First-principles data

Calculations on the (100) face of ordered MoAs<sub>0.5</sub>P<sub>0.5</sub> (No. 31) (8.2 Å thin film) with r2SCAN (remark: doubtful: it includes the strain energy of another functional's geometry) yield a surface energy γ of 1.88 J/m2.
With PBE, we obtain for the (010) face of Al<sub>2</sub>GeSiO<sub>7</sub> (No. 8) (11.8 Å thin film) (remark: doubtful: it includes the strain energy of another functional's geometry) a surface energy γ of 1.54 J/m2.
Calculations on the (0001) surface of D019 Fe3Ga (P63/mmc) (8.2 Å film) with r2SCAN (remark: doubtful: it includes the strain energy of another functional's geometry) yield a surface energy γ of 1.83 J/m2.
With PBEsol, we obtain for the (010) face of TiAg<sub>2</sub>BaSe<sub>4</sub> (No. 23) (11.2 Å thin film) a surface energy γ of 0.20 J/m2.